compound, space group, case, method, remark, result
"thermal ALD of ScSi on Sc/Si-terminated ScSi(010) (axes c < a < b) from Sc(acac)3, then SiCl4, then H2", -, "doses: 10 Pa for 2 s then 100 Pa for 10 s then 100 Pa for 10 s, with 5 s purges, acac: acetylacetonate", a mean-field microkinetic model on RPBE//rev-vdW-DF2 (worse than guessing on published processes), "this model missed its lab check; the model has no silicide that is richer in Si; the precursor already loosens a ligand as it lands; the model has no sink for the precursor's carbon, so any that stays limits growth; some by-products' volatility is assumed; saturation is unsure, as dense layers rebuild the surface; no growth of ScSi, with solid Sc2O3 favoured; that may be false, as this functional puts deposition too far uphill", net per-cycle Sc growth at 300 °C 0.00 atoms/nm²; net per-cycle Sc growth at 400 °C 0.00 atoms/nm²
beta-gallium oxide, -, "iron–chlorine complex (Fe(Ga)–Cl(O)), charge +1, spin 5/2, on the O site with 3 Ga at a mean 1.91 Å and the Ga site with 6 O at a mean 2.00 Å, about C1 symmetry", HSE, -, total chlorine spin population 0.06 electrons; total iron spin population 4.28 electrons; total gallium spin population 0.03 electrons; total oxygen spin population 0.63 electrons
4H-silicon carbide, -, "gold incorporated on the silicon sublattice (Au(Si)), 4H polytype, charge +1, spin 1, on the hexagonal site of Si, about Cs symmetry, nucleus: Au with 4 C at 2.09 to 2.14 Å, part of the defect, 2.14 Å from the atom with the most spin", r²SCAN on HSE06 geometries, the ground state is unsure, ∫(ρ↑ − ρ↓) dV over the atom's Voronoi cell 0.380 electrons
platinum dialuminide, No. 225, off-center O_Pt, GGA-PBEsol, not checked against measurements; a lower pair with a displaced host atom isn't counted, ΔEf relative to the most stable O site (Pt-rich limit set by E_f = 0 for a native defect) 0.35 eV
clean (110) surface of molybdenum, -, "band of the antisymmetric deformation of CH3 bonded to Al and Mo (mixed with the antisymmetric deformation of CH3 bonded to Al; the higher in wavenumber of 2 such; one mode per cell) at the reacting site after the step AlMe3 → AlMe2* + Me*, 1.1 nm² cell", r²SCAN+rVV10, the product may have lower forms, proportion of the band due to the named motion 50 %
a-InGaZnO (In:Ga:Zn = 1:3:2), -, "O atom (bonded to 3 Ga and 1 Zn; 2.96 Å from the defect) at an O vacancy with one H 2.6 Å away (charge -1; as H on metal; the missing O was bonded to 1 Ga and 3 Zn; the metals nearest to the vacant site are Ga at 1.5 Å, Zn at 1.7 Å, Zn at 1.8 Å, Zn at 3.0 Å and Ga at 3.3 Å)", r²SCAN, "such values missed their lab check; a learned potential made the glass; metals trap two of the electrons, and in HSE06 such forms are almost never as stable as charge +1", ¹⁷O QCC (C_Q) 3.00 MHz; EFG asymmetry parameter η 0.59
"indium zinc oxide (amorphous, 5 In per 1 Zn)", -, "O atom (bonded to 3 In and 1 Zn at 1.98 to 2.32 Å), defect-free, quenched sample 5", LAK on r²SCAN geometries, such values missed their lab check; a learned potential made the glass, ¹⁷O QCC (C_Q) 1.71 MHz
gas-phase ligand-exchange reaction TaBr5 + BCl3 → TaBr4Cl + BBrCl2, -, -, PW6B95-D3(BJ)//ωB97X-D3(BJ), not checked against measurements, enthalpy change at 298 K from the separated reactants to the singlet activated complex of step 2 of 2 6.6 kJ mol⁻¹